Computed values

Q: What does r²SCAN+U give for CsFeSiO4 (Pna21)?
A: The calculated band gap is 3.44 eV.

Q: What does r²SCAN+U+rVV10 give for Cu3Ta2O8 (P-1)?
A: The compression modulus is 136 GPa.

Q: What does r²SCAN+rVV10 give for F₂Ga₈O₁₁ (C2/m)?
A: The density is 5.80 g/cc, the E_compound − E_competing phases is 22 meV per atom and the E_coh is 4.92 eV per atom.

Task: estimate the r²SCAN result for a neutral vacancy on the copper sublattice (v_Cu) in AgCu₂Te₄V (P-42m).
Answer: change in total cell magnetization due to one vacancy 0.00 μ_B

Task: estimate the r²SCAN+rVV10 result for O₅Ta₂ (Cmmm).
Answer: density 6.46 g/cc, E_compound − E_competing phases 69 meV per atom and E_coh 7.48 eV per atom
Experiment gives O5Ta2 (phase not stated) a density of 8.2 g/cm³ (printed as specific gravity) and a cohesive energy of 7.16 eV per atom (atomization enthalpy at 298 K, from measured heats, thermochemical cycle).

Task: estimate the r²SCAN result for Mo23Rh4Al3 (P4/mmm).
Answer: specific surface energy of the easiest face in its most favourable termination 1.98 J m⁻²

Q: What does r²SCAN+rVV10 give for (H3O)2(N2O5)(NO3)2 (P-1)?
A: The hole self-trapping energy is 1.28 eV and the self-trapped hole level depth is 2.59 eV.

Task: estimate the G0W0 from r²SCAN (with r²SCAN's spin-orbit coupling added) result for MgSe (P6₃/mmc).
Answer: smallest direct bandgap in single-shot GW (G₀W₀) with spin–orbit effects 4.10 eV and calculated direct QP gap minus fundamental QP gap (G_0W_0, SOC included) 0.37 eV